## CW₃ (space group Pnma), same cell size and shape as Cr₃C
DFT (r2SCAN) results
mean distance to the nearest neighbour: 2.027 Å
mean distance from the W site to its 2 nearest neighbours: 2.038 Å

## Cd₂S₂SeZn (space group P3m1)
hybrid DFT (HSE06) results
calculated band gap: 1.61 eV

## CoH₃Sn (space group Cmcm)
DFT (LDA) results
volume: 9.6 Å³ per atom

## NaBiZr2O6 (space group P4mm)
HSE06@PBE results
calculated smallest direct gap: 4.336 eV

## B2 LaMg (space group Pm3̄m), (001) biaxial strain, ε = -2%
PET-OMAD-S (machine-learned potential) results
energy relative to the unstrained cell: -0.342 meV/atom
mean in-plane stress, positive in tension: 0.394 GPa

## B₂NP (space group P3m1), +1% strain applied along the [0001] axis
PET-OMat-S (machine-learned potential) results
volume: 8.9 Å³ per atom

## SiC (space group P3m1), +3% biaxial strain in the (10-10) plane, other dimensions held
DFT (PBEsol) results
calculated smallest direct gap: 2.681 eV
measured: unstrained SiC (cubic, F-43m): smallest direct gap = 6.0 eV (300 K)

## AsO₄Ta (space group Pnna)
DFT (PBE) results
density: 6.414 g/cm³
mean distance to the nearest neighbour: 1.876 Å
lattice constant a: 5.519 Å
lattice constant b: 11.85 Å
lattice constant c: 5.067 Å
shortest distance from Ta to another atom: 1.902 Å

## O₆Pb₂SnZr (space group Pmm2), same cell size and shape as Pb₂TiSnO₆
DFT (PBE) results
mean distance to the nearest neighbour: 2.115 Å
mean distance from the Zr site to its 5 nearest neighbours: 2.036 Å

## ordered In₀.₅Al₁.₅O₃ (space group Cm), (010) biaxial strain, ε = +0.8%
MACE-MPA-0 (machine-learned potential) results
volume: 11.0 Å³ per atom

## CoFe₂Li₃O₆ (space group C2/m)
PBE+U results
formation energy: -1.89 eV per atom

## ordered In₀.₇₅Ga₀.₂₅Se (space group I4̄2m), (001) biaxial strain, ε = -0.5%
DFT (LDA) results
strain normal to the (001) plane: 0.267 %